Crystal	Method	Remark	Result
a-Hf0.37Ta0.31Al0.25Zr0.07O2.03	r2SCAN with HSE06's shift	a learned potential made the glass	calculated Tauc band gap 4.91 eV; real part of the refractive index at 633 nm 2.000
a-Sn0.64Al0.36O1.82	r2SCAN with HSE06's shift	a learned potential made the glass	calculated Tauc band gap 2.85 eV; real part of the refractive index at 633 nm 1.944
a-As26S31Se43	r2SCAN with HSE06's shift	a learned potential made the glass; this method failed a lab check: Tauc gap, between like materials	calculated Tauc band gap 1.78 eV
a-LaHfOxNy (La:Hf = 92:8, O:N = 92:8)	r2SCAN with HSE06's shift	a learned potential made the glass	calculated Tauc band gap 3.35 eV; real part of the refractive index at 633 nm 2.159
a-Si0.59Na0.24Ba0.17O1.47	r2SCAN with HSE06's shift	a learned potential made the glass	calculated Tauc band gap 5.78 eV; real part of the refractive index at 633 nm 1.560
a-Al0.57Mg0.33Si0.1O1.385	r2SCAN with HSE06's shift	a learned potential made the glass	calculated Tauc band gap 5.21 eV; real part of the refractive index at 633 nm 1.651
a-Hf0.6Al0.2Zr0.14Si0.06O1.9	r2SCAN with HSE06's shift	a learned potential made the glass	calculated Tauc band gap 5.47 eV; real part of the refractive index at 633 nm 2.006
amorphous Al86Si14 oxide	r2SCAN with HSE06's shift	a learned potential made the glass	calculated Tauc band gap 5.73 eV; real part of the refractive index at 633 nm 1.665
amorphous Hf59Sc25Lu16 oxide	r2SCAN with HSE06's shift	a learned potential made the glass	calculated Tauc band gap 5.50 eV; real part of the refractive index at 633 nm 2.044
a-Bi0.5Pb0.36Zr0.14O1.39	r2SCAN with HSE06's shift	a learned potential made the glass	calculated Tauc band gap 2.95 eV; real part of the refractive index at 633 nm 2.316
a-AlYSrOxNy (Al:Y:Sr = 54:36:10, O:N = 80:20)	r2SCAN with HSE06's shift	a learned potential made the glass	calculated Tauc band gap 4.34 eV; real part of the refractive index at 633 nm 1.903
amorphous Hf40La36Zr24 oxide	r2SCAN with HSE06's shift	a learned potential made the glass	calculated Tauc band gap 5.40 eV; real part of the refractive index at 633 nm 2.069
amorphous Ge15As11Se55S19	r2SCAN with HSE06's shift	a learned potential made the glass; this method failed a lab check: Tauc gap, between like materials	calculated Tauc band gap 1.90 eV
a-La0.38Ti0.33Hf0.29O1.81	r2SCAN with HSE06's shift	a learned potential made the glass	calculated Tauc band gap 4.53 eV; real part of the refractive index at 633 nm 2.129
a-Bi0.53Zr0.38Ta0.09O1.78	r2SCAN with HSE06's shift	a learned potential made the glass	calculated Tauc band gap 3.37 eV; real part of the refractive index at 633 nm 2.313
a-HfAlOxNy (Hf:Al = 90:10, O:N = 84:16)	r2SCAN with HSE06's shift	a learned potential made the glass	calculated Tauc band gap 4.24 eV; real part of the refractive index at 633 nm 2.176
a-HfAlOxNy (Hf:Al = 89:11, O:N = 57:43)	r2SCAN with HSE06's shift	a learned potential made the glass	calculated Tauc band gap 3.38 eV; real part of the refractive index at 633 nm 2.380
a-Zr0.59Nb0.34Ba0.07O2.1	r2SCAN with HSE06's shift	a learned potential made the glass	calculated Tauc band gap 4.39 eV; real part of the refractive index at 633 nm 2.160
a-Al0.36Hf0.34Zr0.3O1.82	r2SCAN with HSE06's shift	a learned potential made the glass	calculated Tauc band gap 5.38 eV; real part of the refractive index at 633 nm 2.012
a-Nb0.8La0.2O2.3	r2SCAN with HSE06's shift	a learned potential made the glass	calculated Tauc band gap 4.29 eV
amorphous Ge48Te52 oxide	r2SCAN with HSE06's shift	a learned potential made the glass	calculated Tauc band gap 3.96 eV; real part of the refractive index at 633 nm 1.954
a-Sn0.44In0.36W0.2O2.02	r2SCAN with HSE06's shift	a learned potential made the glass	calculated Tauc band gap 3.31 eV; real part of the refractive index at 633 nm 2.052
a-Pb0.48Hf0.2Ge0.17Te0.15O1.52	r2SCAN with HSE06's shift	a learned potential made the glass	calculated Tauc band gap 3.53 eV; real part of the refractive index at 633 nm 2.196
a-As16Ge36Se17Te31	r2SCAN with HSE06's shift	a learned potential made the glass; this method failed a lab check: Tauc gap, between like materials	calculated Tauc band gap 0.731 eV
a-Hf0.55La0.36Ta0.09O1.865	r2SCAN with HSE06's shift	a learned potential made the glass	calculated Tauc band gap 5.19 eV; real part of the refractive index at 633 nm 2.085
a-Zr0.79Ba0.21O1.79	r2SCAN with HSE06's shift	a learned potential made the glass	calculated Tauc band gap 5.17 eV; real part of the refractive index at 633 nm 2.068
a-Pb0.1Te0.9O1.9	r2SCAN with HSE06's shift	a learned potential made the glass	calculated Tauc band gap 3.56 eV; real part of the refractive index at 633 nm 2.217
a-Zr0.41Hf0.32Al0.27O1.865	r2SCAN with HSE06's shift	a learned potential made the glass	calculated Tauc band gap 5.38 eV; real part of the refractive index at 633 nm 2.048
a-Si0.61Ge0.39O2	r2SCAN with HSE06's shift	a learned potential made the glass	calculated Tauc band gap 5.69 eV; real part of the refractive index at 633 nm 1.516
amorphous In60W19Zn14Sn7 oxide	r2SCAN with HSE06's shift	a learned potential made the glass	calculated Tauc band gap 3.19 eV; real part of the refractive index at 633 nm 2.092
a-Se0.4As0.3Si0.3	r2SCAN with HSE06's shift	a learned potential made the glass; this method failed a lab check: Tauc gap, between like materials	calculated Tauc band gap 1.92 eV
amorphous Si34Ga20Te30Se16	r2SCAN with HSE06's shift	a learned potential made the glass; this method failed a lab check: Tauc gap, between like materials	calculated Tauc band gap 1.29 eV